Calculated properties

At the SG4 level, N substituting for O in K2NbRuO6 [Fm-3m] (1 in 24) shows a DOS within ~0.4 eV of E_F of 0.428 states/eV per atom.
At the HSE06 level, the neutral Sb_P defect (site 2 of 2) in In3NPSb [Cm] (36-atom cell) shows a DOS within ~0.4 eV of E_F of 0.102 states/eV per atom.
At the HSE06 level, the Pt_Ir defect (site 1 of 3) in La2Ir4RhGe3 [C222] (1 in 12) shows a DOS within ~0.4 eV of E_F of 0.429 states/eV per atom.
According to HSE06, the neutral Vac_Sb defect in AgSbSe3 [C2/m] (30-atom cell) has a DOS within ~0.4 eV of E_F of 0.323 states/eV per atom.